DFT results

According to r²SCAN, phosphorus at the Σ9 (221)[1-10] symmetric tilt grain boundary in fcc copper (energetically preferred interstitial position, 0.77 nm² of boundary area per solute atom) (remark: this method missed its lab check) has a segregation energy relative to a substitutional site in bulk Cu (negative = favorable segregation) of -0.23 eV.
According to r²SCAN, Ge at the coincidence interface of Cu(111) with N-terminated TiN(111) (one solute atom per 0.66 nm², matched at 4:3 surface cells, rotated by 30°, TiN strained by -2.4% and -2.4%) (remark: not checked against measurements; an idealized interface, with no sites tried inside the TiN) has a minimum segregation energy over all sites, relative to a substitutional site in bulk Cu (negative if bound) of 0.06 eV.
According to r²SCAN, Mn at the coincidence-site-lattice (CSL) interface of Cu(111) and trigonal Ta2N(0001) with Ta termination (solute on the most compressed Cu site, one per 0.72 nm², 13:9 cell match, 13.9° rotation, Ta2N strain -1.2% and -1.2%) (remark: not checked against measurements; an idealized interface, with no sites tried inside the Ta2N) has a segregation energy relative to a substitutional site in bulk Cu (negative = favorable segregation) of 0.31 eV.
According to RPBE, W segregant at the coincidence interface between Cu(111) and β-Si3N4(0001) (Γ = 1/0.50 atoms/nm², 9:1 interface supercell, twisted by 0°, Si3N4 lattice strained -0.3% and -0.3%) (remark: not checked against measurements; an idealized interface, with no sites tried inside the Si3N4) has a minimum segregation energy over all sites, relative to a substitutional site in bulk Cu (negative if bound) of -0.67 eV.